Simulation summary

RbTl2LaS3 (P21/m) by r²SCAN+rVV10 → elastic shear modulus 11.1 GPa, elastic modulus 28.5 GPa